- CrSi2-type WAl2 (P6222): r2SCAN current spin polarization (I<sub>maj</sub> − I<sub>min</sub>)/(I<sub>maj</sub> + I<sub>min</sub>) 0.0 %, ω<sub>p</sub>,min over all directions 2.61 eV, ω<sub>p</sub> (maximum over directions) 2.73 eV, ρλ product 18.5 10⁻¹⁶ Ω m², product of bulk resistivity and mean free path along the most favourable axis 16.8 10⁻¹⁶ Ω m², resistivity–mean free path product along the least favorable axis 23.0 10⁻¹⁶ Ω m²
- Pd<sub>5</sub>ZnSe (P4/mmm): r2SCAN+rVV10 current spin polarization (I<sub>maj</sub> − I<sub>min</sub>)/(I<sub>maj</sub> + I<sub>min</sub>) 0.0 %, rms Fermi velocity 4.72 10⁵ m/s, ω<sub>p</sub>,min over all directions 2.60 eV, ρλ product 29.4 10⁻¹⁶ Ω m², product of bulk resistivity and mean free path along the most favourable axis 22.0 10⁻¹⁶ Ω m², resistivity–mean free path product along the least favorable axis 35.5 10⁻¹⁶ Ω m²
- CaRhIn (Pnma): r2SCAN current spin polarization (I<sub>maj</sub> − I<sub>min</sub>)/(I<sub>maj</sub> + I<sub>min</sub>) 0.0 %, maximum-to-minimum plasma frequency ratio 1.18
- antiperovskite Mn<sub>3</sub>ZnN (Pm-3m): r2SCAN current spin polarization (I<sub>maj</sub> − I<sub>min</sub>)/(I<sub>maj</sub> + I<sub>min</sub>) 0.0 %, ω<sub>p</sub>,min over all directions 1.92 eV, ω<sub>p</sub> (maximum over directions) 1.92 eV, ρλ product 30.4 10⁻¹⁶ Ω m², product of bulk resistivity and mean free path along the most favourable axis 30.4 10⁻¹⁶ Ω m², resistivity–mean free path product along the least favorable axis 30.4 10⁻¹⁶ Ω m²
- TaRhP (Pnma): r2SCAN current spin polarization (I<sub>maj</sub> − I<sub>min</sub>)/(I<sub>maj</sub> + I<sub>min</sub>) 0.0 %, ω<sub>p</sub>,min over all directions 3.07 eV, ω<sub>p</sub> (maximum over directions) 3.16 eV, ρλ product 16.3 10⁻¹⁶ Ω m², product of bulk resistivity and mean free path along the most favourable axis 16.0 10⁻¹⁶ Ω m², resistivity–mean free path product along the least favorable axis 16.5 10⁻¹⁶ Ω m²
- Li<sub>7</sub>Pb<sub>2</sub> (P-3m1): r2SCAN current spin polarization (I<sub>maj</sub> − I<sub>min</sub>)/(I<sub>maj</sub> + I<sub>min</sub>) 0.0 %, ω<sub>p</sub>,min over all directions 2.62 eV, ω<sub>p</sub> (maximum over directions) 4.15 eV, ρλ product 24.7 10⁻¹⁶ Ω m², product of bulk resistivity and mean free path along the most favourable axis 20.3 10⁻¹⁶ Ω m², resistivity–mean free path product along the least favorable axis 43.5 10⁻¹⁶ Ω m²
- Zr<sub>2</sub>PCl<sub>2</sub> (P-3m1): r2SCAN current spin polarization (I<sub>maj</sub> − I<sub>min</sub>)/(I<sub>maj</sub> + I<sub>min</sub>) 0.0 %, ω<sub>p</sub>,min over all directions 0.47 eV, ω<sub>p</sub> (maximum over directions) 5.36 eV, ρλ product 20.4 10⁻¹⁶ Ω m², product of bulk resistivity and mean free path along the most favourable axis 13.7 10⁻¹⁶ Ω m², rms Fermi velocity 7.68 10⁵ m/s
- Mo<sub>5</sub>SiP<sub>2</sub> (I4/mcm): r2SCAN current spin polarization (I<sub>maj</sub> − I<sub>min</sub>)/(I<sub>maj</sub> + I<sub>min</sub>) 0.0 %, ω<sub>p</sub>,min over all directions 3.44 eV, ω<sub>p</sub> (maximum over directions) 4.60 eV, ρλ product 10.6 10⁻¹⁶ Ω m², product of bulk resistivity and mean free path along the most favourable axis 8.2 10⁻¹⁶ Ω m², resistivity–mean free path product along the least favorable axis 12.4 10⁻¹⁶ Ω m²
- Ta2NbS6 (P-31m): r2SCAN current spin polarization (I<sub>maj</sub> − I<sub>min</sub>)/(I<sub>maj</sub> + I<sub>min</sub>) 0.0 %, ω<sub>p</sub>,min over all directions 2.05 eV, ω<sub>p</sub> (maximum over directions) 5.24 eV, ρλ product 13.8 10⁻¹⁶ Ω m², product of bulk resistivity and mean free path along the most favourable axis 10.1 10⁻¹⁶ Ω m², resistivity–mean free path product along the least favorable axis 49.9 10⁻¹⁶ Ω m²
- ScRh<sub>2</sub>B<sub>2</sub> (P3<sub>1</sub>): r2SCAN current spin polarization (I<sub>maj</sub> − I<sub>min</sub>)/(I<sub>maj</sub> + I<sub>min</sub>) 0.0 %, ω<sub>p</sub>,min over all directions 1.83 eV, ω<sub>p</sub> (maximum over directions) 2.04 eV, ρλ product 26.6 10⁻¹⁶ Ω m², product of bulk resistivity and mean free path along the most favourable axis 23.6 10⁻¹⁶ Ω m², resistivity–mean free path product along the least favorable axis 28.4 10⁻¹⁶ Ω m²
- Chevrel-phase AgMo<sub>6</sub>S<sub>8</sub>: r2SCAN current spin polarization (I<sub>maj</sub> − I<sub>min</sub>)/(I<sub>maj</sub> + I<sub>min</sub>) 0.0 %, ω<sub>p</sub>,min over all directions 1.60 eV, ω<sub>p</sub> (maximum over directions) 1.94 eV, ρλ product 35.9 10⁻¹⁶ Ω m², product of bulk resistivity and mean free path along the most favourable axis 29.7 10⁻¹⁶ Ω m², resistivity–mean free path product along the least favorable axis 40.1 10⁻¹⁶ Ω m²
- Sr<sub>2</sub>Hg<sub>2</sub>Te (R-3m): r2SCAN+rVV10 current spin polarization (I<sub>maj</sub> − I<sub>min</sub>)/(I<sub>maj</sub> + I<sub>min</sub>) 0.0 %, rms Fermi velocity 5.44 10⁵ m/s, ω<sub>p</sub>,min over all directions 2.97 eV, ρλ product 32.6 10⁻¹⁶ Ω m², product of bulk resistivity and mean free path along the most favourable axis 31.7 10⁻¹⁶ Ω m², resistivity–mean free path product along the least favorable axis 34.8 10⁻¹⁶ Ω m²
- Zr<sub>3</sub>Ru (P4/mmm): r2SCAN current spin polarization (I<sub>maj</sub> − I<sub>min</sub>)/(I<sub>maj</sub> + I<sub>min</sub>) 0.0 %, ω<sub>p</sub>,min over all directions 3.87 eV, ω<sub>p</sub> (maximum over directions) 5.16 eV, ρλ product 10.3 10⁻¹⁶ Ω m², product of bulk resistivity and mean free path along the most favourable axis 8.8 10⁻¹⁶ Ω m², resistivity–mean free path product along the least favorable axis 15.6 10⁻¹⁶ Ω m²
- TaIr (I4<sub>1</sub>/amd): r2SCAN current spin polarization (I<sub>maj</sub> − I<sub>min</sub>)/(I<sub>maj</sub> + I<sub>min</sub>) 0.0 %, ω<sub>p</sub>,min over all directions 4.89 eV, ω<sub>p</sub> (maximum over directions) 5.26 eV, ρλ product 11.7 10⁻¹⁶ Ω m², product of bulk resistivity and mean free path along the most favourable axis 11.5 10⁻¹⁶ Ω m², resistivity–mean free path product along the least favorable axis 12.1 10⁻¹⁶ Ω m²
- ThPd<sub>2</sub> (I4/mmm): PBE current spin polarization (I<sub>maj</sub> − I<sub>min</sub>)/(I<sub>maj</sub> + I<sub>min</sub>) 0.0 %
- Nb<sub>5</sub>Pd<sub>4</sub>P<sub>4</sub> (I4/m): r2SCAN+rVV10 current spin polarization (I<sub>maj</sub> − I<sub>min</sub>)/(I<sub>maj</sub> + I<sub>min</sub>) 0.0 %, rms Fermi velocity 3.09 10⁵ m/s, ω<sub>p</sub>,min over all directions 2.59 eV, ρλ product 23.6 10⁻¹⁶ Ω m², product of bulk resistivity and mean free path along the most favourable axis 22.9 10⁻¹⁶ Ω m², resistivity–mean free path product along the least favorable axis 24.0 10⁻¹⁶ Ω m²
- Cs<sub>3</sub>Tl<sub>5</sub> (R3m): r2SCAN+rVV10 current spin polarization (I<sub>maj</sub> − I<sub>min</sub>)/(I<sub>maj</sub> + I<sub>min</sub>) 0.0 %, rms Fermi velocity 2.74 10⁵ m/s, ω<sub>p</sub>,min over all directions 1.30 eV, ρλ product 63.0 10⁻¹⁶ Ω m², product of bulk resistivity and mean free path along the most favourable axis 57.0 10⁻¹⁶ Ω m², resistivity–mean free path product along the least favorable axis 79.9 10⁻¹⁶ Ω m²
- Ti<sub>3</sub>Ni<sub>16</sub>Ru<sub>4</sub>P<sub>6</sub> (I4mm): r2SCAN current spin polarization (I<sub>maj</sub> − I<sub>min</sub>)/(I<sub>maj</sub> + I<sub>min</sub>) 0.0 %, ω<sub>p</sub>,min over all directions 1.17 eV, ω<sub>p</sub> (maximum over directions) 1.47 eV, ρλ product 32.6 10⁻¹⁶ Ω m², product of bulk resistivity and mean free path along the most favourable axis 29.2 10⁻¹⁶ Ω m², resistivity–mean free path product along the least favorable axis 42.5 10⁻¹⁶ Ω m²
- Y<sub>8</sub>Ge<sub>5</sub>C<sub>2</sub> (I-4): r2SCAN current spin polarization (I<sub>maj</sub> − I<sub>min</sub>)/(I<sub>maj</sub> + I<sub>min</sub>) 0.0 %, ω<sub>p</sub>,min over all directions 1.69 eV, ω<sub>p</sub> (maximum over directions) 1.94 eV, ρλ product 37.8 10⁻¹⁶ Ω m², product of bulk resistivity and mean free path along the most favourable axis 31.4 10⁻¹⁶ Ω m², resistivity–mean free path product along the least favorable axis 42.1 10⁻¹⁶ Ω m²
- NbVAs (P-62m): r2SCAN current spin polarization (I<sub>maj</sub> − I<sub>min</sub>)/(I<sub>maj</sub> + I<sub>min</sub>) 0.0 %, ω<sub>p</sub>,min over all directions 1.64 eV, ω<sub>p</sub> (maximum over directions) 2.24 eV, ρλ product 33.3 10⁻¹⁶ Ω m², product of bulk resistivity and mean free path along the most favourable axis 22.2 10⁻¹⁶ Ω m², resistivity–mean free path product along the least favorable axis 44.5 10⁻¹⁶ Ω m²
- LaRh<sub>3</sub>B<sub>2</sub> (P6/mmm): r2SCAN current spin polarization (I<sub>maj</sub> − I<sub>min</sub>)/(I<sub>maj</sub> + I<sub>min</sub>) 0.0 %, ω<sub>p</sub>,min over all directions 3.37 eV, ω<sub>p</sub> (maximum over directions) 7.40 eV, ρλ product 10.8 10⁻¹⁶ Ω m², product of bulk resistivity and mean free path along the most favourable axis 5.4 10⁻¹⁶ Ω m², resistivity–mean free path product along the least favorable axis 21.6 10⁻¹⁶ Ω m²
- LaAgSn<sub>2</sub> (P4/mmm): r2SCAN current spin polarization (I<sub>maj</sub> − I<sub>min</sub>)/(I<sub>maj</sub> + I<sub>min</sub>) 0.0 %
- TaMo<sub>2</sub>C (I4/mmm): r2SCAN current spin polarization (I<sub>maj</sub> − I<sub>min</sub>)/(I<sub>maj</sub> + I<sub>min</sub>) 0.0 %, ω<sub>p</sub>,min over all directions 6.61 eV, ω<sub>p</sub> (maximum over directions) 6.91 eV, ρλ product 9.1 10⁻¹⁶ Ω m², product of bulk resistivity and mean free path along the most favourable axis 8.3 10⁻¹⁶ Ω m², resistivity–mean free path product along the least favorable axis 9.6 10⁻¹⁶ Ω m²
- ReAlSi (P4/mmm): PBE current spin polarization (I<sub>maj</sub> − I<sub>min</sub>)/(I<sub>maj</sub> + I<sub>min</sub>) 0.0 %
- Y<sub>3</sub>Ag<sub>5</sub> (P-62m): r2SCAN current spin polarization (I<sub>maj</sub> − I<sub>min</sub>)/(I<sub>maj</sub> + I<sub>min</sub>) 0.0 %
- Rh<sub>2</sub>FeGe (I4/mmm): r2SCAN current spin polarization (I<sub>maj</sub> − I<sub>min</sub>)/(I<sub>maj</sub> + I<sub>min</sub>) 63 %, ω<sub>p</sub>,min over all directions 4.33 eV, ω<sub>p</sub> (maximum over directions) 6.65 eV, ρλ product 14.8 10⁻¹⁶ Ω m², product of bulk resistivity and mean free path along the most favourable axis 9.2 10⁻¹⁶ Ω m², resistivity–mean free path product along the least favorable axis 21.4 10⁻¹⁶ Ω m²
- WMnP (Pnma): r2SCAN current spin polarization (I<sub>maj</sub> − I<sub>min</sub>)/(I<sub>maj</sub> + I<sub>min</sub>) 0.0 %, ω<sub>p</sub>,min over all directions 2.14 eV, ω<sub>p</sub> (maximum over directions) 2.95 eV, ρλ product 21.3 10⁻¹⁶ Ω m², product of bulk resistivity and mean free path along the most favourable axis 18.1 10⁻¹⁶ Ω m², resistivity–mean free path product along the least favorable axis 29.7 10⁻¹⁶ Ω m²
- Hf<sub>3</sub>Sb (I-4): r2SCAN current spin polarization (I<sub>maj</sub> − I<sub>min</sub>)/(I<sub>maj</sub> + I<sub>min</sub>) 0.0 %, ω<sub>p</sub>,min over all directions 1.17 eV, ω<sub>p</sub> (maximum over directions) 1.88 eV, ρλ product 46.2 10⁻¹⁶ Ω m², product of bulk resistivity and mean free path along the most favourable axis 29.8 10⁻¹⁶ Ω m², resistivity–mean free path product along the least favorable axis 63.7 10⁻¹⁶ Ω m²
- BaNi<sub>2</sub>Ge (Pmmn): r2SCAN current spin polarization (I<sub>maj</sub> − I<sub>min</sub>)/(I<sub>maj</sub> + I<sub>min</sub>) 0.0 %, ω<sub>p</sub>,min over all directions 1.41 eV, ω<sub>p</sub> (maximum over directions) 4.11 eV, ρλ product 21.5 10⁻¹⁶ Ω m², product of bulk resistivity and mean free path along the most favourable axis 14.6 10⁻¹⁶ Ω m², resistivity–mean free path product along the least favorable axis 86.9 10⁻¹⁶ Ω m²
- Y<sub>2</sub>AlSi<sub>2</sub> (Immm): PBE current spin polarization (I<sub>maj</sub> − I<sub>min</sub>)/(I<sub>maj</sub> + I<sub>min</sub>) 0.0 %
- Sr<sub>3</sub>Ge<sub>2</sub>N<sub>2</sub> (P2<sub>1</sub>/m): r2SCAN+rVV10 current spin polarization (I<sub>maj</sub> − I<sub>min</sub>)/(I<sub>maj</sub> + I<sub>min</sub>) 0.0 %, Fermi speed 5.46 10⁵ m/s, ω<sub>p</sub>,min over all directions 0.51 eV, ρλ product 50.4 10⁻¹⁶ Ω m², product of bulk resistivity and mean free path along the most favourable axis 17.5 10⁻¹⁶ Ω m², ω<sub>p</sub> (maximum over directions) 3.91 eV
- TlMo<sub>2</sub>TcTe<sub>3</sub> (P2<sub>1</sub>/m): r2SCAN+rVV10 current spin polarization (I<sub>maj</sub> − I<sub>min</sub>)/(I<sub>maj</sub> + I<sub>min</sub>) 0.0 %, rms Fermi velocity 2.52 10⁵ m/s, ω<sub>p</sub>,min over all directions 0.92 eV, ρλ product 39.6 10⁻¹⁶ Ω m², product of bulk resistivity and mean free path along the most favourable axis 19.7 10⁻¹⁶ Ω m², resistivity–mean free path product along the least favorable axis 94.5 10⁻¹⁶ Ω m²